MS2 run on CuBiOTe (space group P4/nmm, No. 129), biaxially strained by +1% in the (001) plane finished: atomic volume = 19 Å^3/atom
CHGNet 0.3.0+D3(BJ) (machine-learned potential) run on ordered GaP₀.₅Sb₀.₅ (space group P4̄m2, No. 115), biaxially strained by -2.4% in the (001) plane (remark: doubtful: it relaxed to a cell whose proportions differ from the given one's by over 8%) finished: atomic volume = 23 Å^3/atom
SevenNet-l3i5 (machine-learned potential) run on TaNb2Mo3Co7 (space group R3m) finished: atomic volume = 13 Å^3/atom
DFT-PBEsol run on Co₃Pd (space group Imm2, No. 44), uniaxially strained by -3% along [100] finished: atomic volume = 11 Å^3/atom